Calculated properties

palladium indium antimonide (Pd2InSb) (P2_1/c, monoclinic), (001) facet, 9.2 Å film; r2SCAN meta-GGA; surface energy 1.19 J/m²
TaCo7 intermetallic (Fm-3m, cubic), neutral tantalum vacancy, 32-atom cell, Ta-rich; r2SCAN meta-GGA; formation energy 1.44 eV
geikielite (MgTiO3), substitutional carbon on the oxygen site, 1 in 24; GGA-PBEsol (remark: doubtful); calculated widest gap near the Fermi level 0.966 eV [measured: undoped MgTiO3 (R-3): band gap = 3.7 eV (298 K)]
InSiTe3 (P-31m, trigonal), substitutional rhodium on the indium site, 1 in 6; GAM (remark: doubtful: it includes the strain energy of another functional's geometry); substitution energy -0.03 eV
NbRh intermetallic (P4/mmm, tetragonal); DFT-LDA; density of states within about 0.4 eV of the Fermi level 0.813 states/eV per atom
Mg4In3 intermetallic (P6_3/m, hexagonal), (0001) facet, 13.2 Å film; GGA-PBEsol; work function 3.76 eV
cobalt palladium nickel telluride (Co2PdNiTe6) (R3, rhombohedral), neutral antisite palladium on the cobalt sublattice (next to 1 Pd and 6 Te), 30-atom cell, from the pure elements; SevenNet-l3i5 (machine-learned potential); formation energy -0.58 eV
TiSi4C5 (Imm2), B substituting for C (next to 4 Si), 1 in 25; HSE06 hybrid DFT; substitution energy 2.62 eV
ordered Ge0.125Si0.875 (Pmma, orthorhombic), neutral silicon vacancy (site 5 of 5), 32-atom cell; r2SCAN meta-GGA; mean outward shift of the defect site's first shell of neighbours -0.089 Å; largest shift of a host atom 0.119 Å
ordered Ga0.6Al0.4P0.6Sb0.4(11-20) surface (R3m, rhombohedral), 6.1 Å film; HSE06 hybrid DFT; calculated smallest direct gap 0.801 eV
scandium rhodium arsenide (Sc6RhAs2) (P31m, trigonal), substitutional titanium on the scandium site (12-fold site), 1 in 18; r2SCAN+SOC (remark: doubtful: it includes the strain energy of another functional's geometry); substitution energy 0.18 eV
magnesium aluminum selenide (MgAl2Se4) (I-4, tetragonal), substitutional arsenic on the selenium site, 1 in 20; PET-OMat-S+D3(BJ) (machine-learned potential); substitution energy 2.17 eV